{"compound": "iron triiodide", "space_group": "P3̄1m, no. 162", "system": "neutral iodine self-interstitial, simulation box of 24 atoms", "method": "rev-vdW-DF2", "density of states within about 0.4 eV of the Fermi level [states/eV per atom]": 0.936, "spin polarisation near the Fermi level [%]": -21.87, "net spin moment of the cell [μB]": 20.67, "largest spin moment on one atom [μB]": 3.264}
{"compound": "ZrTiH₂", "space_group": "Pm, no. 6", "method": "vdW-DF-cx", "density of states within about 0.4 eV of the Fermi level [states/eV per atom]": 0.617}
{"compound": "NbReSi", "space_group": "P31m, no. 157", "system": "silicon-site antimony (6-fold site), substituted fraction x = 1/9", "method": "optB88-vdW", "density of states within about 0.4 eV of the Fermi level [states/eV per atom]": 0.500}
{"compound": "PdNi₂", "space_group": "P3̄m1, no. 164", "system": "palladium-site cobalt, x_Co = 25%", "method": "DFT (PBE)", "density of states within about 0.4 eV of the Fermi level [states/eV per atom]": 1.413, "spin polarisation near the Fermi level [%]": -70.53, "net spin moment of the cell [μB]": 8.077, "largest spin moment on one atom [μB]": 1.887}
{"compound": "Pt₅Rh₃", "space_group": "I4/mmm, no. 139", "system": "neutral rhodium monovacancy (next to 10 Pt and 2 Rh), (001)-oriented, in-plane biaxial strain of -0.5%, supercell size 32 atoms", "method": "DFT (r2SCAN)", "density of states within about 0.4 eV of the Fermi level [states/eV per atom]": 1.505}
{"compound": "SnGe₄", "space_group": "C2/m, no. 12", "method": "DFT (r2SCAN)", "density of states within about 0.4 eV of the Fermi level [states/eV per atom]": 0.036}
{"compound": "InAl3C3", "space_group": "P-6m2", "system": "N substituting for C (5-fold site), 16.7% N", "method": "optB88-vdW", "density of states within about 0.4 eV of the Fermi level [states/eV per atom]": 0.204}
{"compound": "FeNi₃O₄", "space_group": "Pm3̄m, no. 221", "method": "revTPSS", "remark": "not the ground state; doubtful", "density of states within about 0.4 eV of the Fermi level [states/eV per atom]": 0.587, "spin polarisation near the Fermi level [%]": -87.50}